Computed values

Formula  Space group  System  Method  Result
Mo2Ir5Pt  Amm2  -  PBEsol+DMFT  maximum dynamically screened moment of a d shell in the paramagnetic state 0.101 μ_B; largest instantaneous d-electron local moment 1.764 μ_B; quasiparticle mass enhancement 1.039
Co2PtPd(100) surface  #129  4.0 Å slab  PBEsol+DMFT  maximum dynamically screened moment of a d shell in the paramagnetic state 1.884 μ_B; largest instantaneous d-electron local moment 2.083 μ_B
Rh7Ni  #225  -  PBEsol+DMFT  maximum dynamically screened moment of a d shell in the paramagnetic state 0.336 μ_B; largest instantaneous d-electron local moment 1.333 μ_B
fcc cobalt metal  -  substitutional Pb (Pb(Co)), 1 out of 27  PBEsol+DMFT  maximum dynamically screened moment of a d shell in the paramagnetic state 0.769 μ_B; largest instantaneous d-electron local moment 1.629 μ_B